First-principles data

crystal & symmetry & system & method & remark & computed band gap E$_{g}$ [eV] \\
\hline
Ru$_{2}$RhAl$_{3}$(10$\bar{1}$0) & P$\bar{3}$m1, No. 164 & 14.6 Å film & HSE12s & - & 0.0 \\
CoPdNi$_{2}$(100) & I$\bar{4}$m2, No. 119 & 3.6 Å film & HISS & - & 0.0 \\
PrLiIn$_{5}$ & P4/mmm, No. 123 & - & HSE12s & - & 0.0 \\
RbCaCl$_{3}$ & P4/mbm, No. 127 & - & HSE & - & 6.5 \\
TaPt2 & - & (001) film, about 8 Å thick ({11-20} on the underlying hexagonal axes), with Nb for the outermost Ta & HSE03 & - & 0.0 \\
Au$_{5}$Ag$_{6}$Cu & Immm, No. 71 & - & rev-vdW-DF2 & - & 0.0 \\
Mg$_{2}$ZnTe$_{3}$(010) & Cc, No. 9 & 20.1 Å film & HSEsol & - & 2.9 \\
Ba$_{4}$Mg$_{5}$La(110) & P4/mmm, No. 123 & 5.9 Å film & r2SCAN+SOC & - & 0.0 \\
CsLiTlBi(11$\bar{2}$0) & R3m, No. 160 & 7.3 Å film & HSE12 & - & 0.9 \\
LiUN$_{2}$(001) & I4$_{1}$/amd, No. 141 & 13.8 Å film & GGA-PBEsol & - & 0.0 \\
Hf$_{2}$PdGe$_{2}$ & P4/mbm, No. 127 & - & HSE & - & 0.0 \\
YRu$_{2}$Ge$_{2}$(100) & I4/mmm, No. 139 & 8.4 Å film & WC & - & 0.0 \\
CaSn2Bi2 & Cmcm & (001) surface, 9.2 Å film & r²SCAN & - & 0.0 \\
ZrRuIn(010) & Cmcm, No. 63 & 11.8 Å film & r²SCAN & - & 0.0 \\
Au3In3Sn2 & - & (110) film, about 10 Å thick ({110} on the underlying tetragonal axes), with Ag for the outermost In & GGA-PBEsol & - & 0.0 \\
AgGaP$_{2}$S$_{6}$ & C2, No. 5 & 2D slab, 1 layer & rVV10 & - & 1.1 \\
Ga5Al2N5AsP & Cm & - & EV93 & - & 0.0 \\
KBiTe$_{2}$(11$\bar{2}$0) & R$\bar{3}$m, No. 166 & 9.0 Å film & r²SCAN & - & 1.6 \\
TaW2Mo & P4mm & - & SG4 & - & 0.0 \\
YFeGe$_{2}$(11$\bar{2}$0) & R$\bar{3}$m, No. 166 & 6.0 Å film & HSE & not the ground state & 0.0 \\
CaYO$_{4}$ & Cm, No. 8 & - & LAK & - & 0.0 \\
Zr$_{3}$VO & Cmcm, No. 63 & - & HSE & - & 0.0 \\
Cs$_{2}$AgCl$_{7}$(010) & I4/mmm, No. 139 & 11.3 Å film & HISS & - & 2.2 \\
ordered Zr$_{0.5}$Ti$_{0.5}$B$_{2}$(11$\bar{2}$0) & P6/mmm, No. 191 & 6.2 Å film & HSE12s & - & 0.0 \\